First-principles data

At the GGA-PBEsol level, Cu2 O2 Sr1 in No. 141 (+0.8% uniaxial strain along [110]) shows a strain energy of 0.168 meV atom⁻¹ and a σ (uniaxial, tension positive) of 0.469 GPa. At the GGA-PBEsol level, HgCdSTe in R3m (remark: without LO-TO splitting) shows an ω_max(Γ) of 257 cm-1. At the r²SCAN level, Al4 As3 Ga1 P2 in No. 44 shows a frequency of the lowest Γ-point optical mode (negative values denote imaginary frequencies) of 74.97 cm-1. According to SCAN, HgBe3S3Se in R3m has a volume of 17.5 Å³ per atom. According to r²SCAN, alpha-Al4SiC4 (-0.75% biaxial strain in the (0001) plane) has a frequency of the lowest Γ-point optical mode (negative values denote imaginary frequencies) of 84.46 cm-1. At the GGA-PBEsol level, CsKGaInCl6 in R3 shows a compression modulus of 21 GPa. According to MS0, C1 V2 in No. 164 has a N(E) within ~0.2 eV of E_F of 0.413 states/eV per atom. At the GGA-PBEsol level, CdZnAl2In2O8 in Cm shows an effective mass of electrons of 0.24 m_e. According to HSE12s, In2 Se1 in No. 164 (on the lattice of In2Te) has a N(E) within ~0.2 eV of E_F of 0.179 states/eV per atom and an average v_F of 5.887 10⁵ m/s. At the WC level, Ba1 La1 in No. 65 (remark: without LO-TO splitting) shows an ω_max(Γ) of 94 cm-1. At the PBEsol+D3(BJ) level, Cd1 Hg2 Mg1 Se4 in No. 121 (+0.8% uniaxial strain along [100]) (remark: doubtful: the gap is so narrow that the bands may be crossed or inverted) shows a calculated bandgap of 0.14 eV. At the PET-OMAD-S (machine-learned potential) level, Nb1 Ru2 Ta2 W1 in No. 65 (+3% uniaxial strain along [001]) shows a strain energy of 9.031 meV atom⁻¹ and a σ (uniaxial, tension positive) of 6.152 GPa.